Simulation summary

1. Ni2PAsS2 (P21), (001) surface, 16.9 Å film: PET-OMat-S (machine-learned potential) specific surface energy 0.42 J/m²